crystal; case; functional; remark; result
O3 adsorbed on Ir(211) with an O precoverage of 9.1 nm⁻²; 1.09 nm² cell; rev-vdW-DF2; "the layer rearranges into a higher form than its reference, and a lower one may exist; an adsorbed state may be short-lived; it may split as it lands; the layer has a lower arrangement that the search missed; the search may have missed a lower arrangement of the layer"; "net QTAIM charge on the adsorbate -0.62 e; adsorption-induced work function change -0.07 eV; highest-frequency harmonic mode of the adsorbate 936 cm-1"
CHC(O)O adsorbed on Rh(100); -; rev-vdW-DF2; -; "net QTAIM charge on the adsorbate -0.76 e; ΔΦ_ads at an area of 1.16 nm² per adsorbate 0.59 eV; highest-frequency harmonic mode of the adsorbate 2964 cm-1"
(CH3)2NNH2 on Ru(0001) with 2.9 TMM nm⁻² preadsorbed; 1.02 nm² cell, tmm: trimethylenemethane; rev-vdW-DF2; -; "net QTAIM charge on the adsorbate 0.12 e; adsorption-induced work function change -0.76 eV; highest-frequency harmonic mode of the adsorbate 3382 cm-1"
O3/Ge(100)-(2×1) with SH and H on opposite ends of each dimer and every SH on the same side of the row; coverage 0.78 per nm², intact; r²SCAN+rVV10; "at best metastable, as a reacted form is lower in r2SCAN+rVV10; a bond of the surface opens"; "net atoms-in-molecules (Bader) charge on the adsorbate -1.34 e; vacuum level shift ΔE_vac due to adsorption 0.02 eV"
EtSH adsorbed on Si(111), with one OH on each top Si atom; coverage 0.87 per nm², intact; r²SCAN+rVV10; an idealized termination; "net atoms-in-molecules (Bader) charge on the adsorbate 0.05 e; vacuum level shift ΔE_vac due to adsorption 0.05 eV"
RuCl4 adsorbed on Ru/Si-terminated CsCl-type RuSi(110) precovered with 4.1 N(CH3)2 per nm²; 0.97 nm² cell; rev-vdW-DF2; "the surface itself rearranges; the layer rearranges into a higher form than its reference, and a lower one may exist; an adsorbed state may be short-lived"; "net QTAIM charge on the adsorbate -1.54 e; adsorption-induced work function change 1.17 eV; highest-frequency harmonic mode of the adsorbate 403 cm-1"
Al(acac)I adsorbed on Al/Cu-terminated θ-CuAl2(101); acac: acetylacetonate; rev-vdW-DF2; -; "net QTAIM charge on the adsorbate -1.06 e; ΔΦ_ads at an area of 1.41 nm² per adsorbate -0.10 eV; highest-frequency harmonic mode of the adsorbate 3062 cm-1"
SiF* on Si-terminated NbSi2(10-12) precovered with 13.7 Si*/nm²; 1.53 nm² cell; rev-vdW-DF2; "the surface itself rearranges; the layer has a lower arrangement that the search missed"; "net QTAIM charge on the adsorbate 0.04 e; adsorption-induced work function change 0.14 eV; highest-frequency harmonic mode of the adsorbate 805 cm-1"
CH3CHOH adsorbed on Mo(110) precovered with 1.1 PhMe per nm²; 1.75 nm² cell; rev-vdW-DF2; -; "net QTAIM charge on the adsorbate -0.54 e; adsorption-induced work function change -0.21 eV; highest-frequency harmonic mode of the adsorbate 3467 cm-1"
W(NtBu)2(NMe2)2 adsorbed on hydroxylated bixbyite In2O3(111), with 3.4 bridging OH per nm²; coverage 0.56 per nm², intact; r²SCAN+rVV10; a bond of the surface opens; "net atoms-in-molecules (Bader) charge on the adsorbate 0.10 e; vacuum level shift ΔE_vac due to adsorption -0.30 eV"
AlH(2,4-pentanedionato) on the Al-terminated (10-11) facet of Ni2Al3; acac: acetylacetonate; rev-vdW-DF2; -; "net QTAIM charge on the adsorbate -1.59 e; ΔΦ_ads at an area of 1.21 nm² per adsorbate -0.04 eV; highest-frequency harmonic mode of the adsorbate 3060 cm-1"